DFT results

Crystal; Symmetry; Functional; Remark; Total magnetic moment per atom [μB/atom]
BeCN2; Cmc21, No. 36; r2SCAN+rVV10; -; 0.00
Sr2Lu2O5; Cmc21, No. 36; DFT (r2SCAN); -; 0.00
GaCr2VN2; Cmcm, No. 63; DFT (r2SCAN); -; 0.00
MnSc2AlO6; P-6m2; r2SCAN+U; the magnetic order is undecided; 0.00
ordered Ge0.5Si0.5Se2; P21/c, No. 14; DFT (r2SCAN); -; 0.00
MoNi2ZnP3; P4/nmm, No. 129; r2SCAN+rVV10; the magnetic order is undecided; 0.00
MoMnSb2; Cm, No. 8; r2SCAN+rVV10; the magnetic order is undecided; 0.82
MgHfPt2Sb2; R3m, No. 160; r2SCAN+rVV10; -; 0.00
Ag2ZnSnS3; Pm, No. 6; r2SCAN+rVV10; -; 0.00
ScNbF7; P42/mnm, No. 136; r2SCAN+rVV10; the magnetic order is undecided; 0.06
Mg3Au2Al5; P21/m, No. 11; DFT (r2SCAN); -; 0.00
K5Ti6Te12; C2/m, No. 12; r2SCAN+rVV10; the magnetic order is undecided; 0.22
Rh2S3; R-3c, No. 167; r2SCAN+rVV10; -; 0.00
low-cristobalite GaPO4; -; DFT (r2SCAN); -; 0.00
Sr3NiO4; Pmmm, No. 47; DFT (r2SCAN); -; 0.00
Fe2TiO5; Pc; r2SCAN+U; -; 0.00
Cu2VO3; Amm2, No. 38; r2SCAN+U; -; 0.17
IrZn2Sb; P-1, No. 2; r2SCAN+rVV10; -; 0.00
Ga2TeF4; P21/c; DFT (r2SCAN); -; 0.00
ordered Cd0.5Zn0.5SnSb2; I-4m2, No. 119; r2SCAN+rVV10; -; 0.00
chalcopyrite MgGeAs2; -; DFT (r2SCAN); -; 0.00
NaSr3Nb6W3Te3O36; P1, No. 1; DFT (r2SCAN); -; 0.02
Sn2(PO4)F; P-421m; r2SCAN+rVV10; -; 0.00
SrCu2Sn2Bi4; P1, No. 1; DFT (r2SCAN); -; 0.00